First-principles data

HSE06 run on trigonal ScCu2ErTe4 [No. 156] (remark: 4f levels left out) finished: calculated smallest direct band-gap energy Eg,dir = 1.49 eV, calculated band gap with SOC = 0.72 eV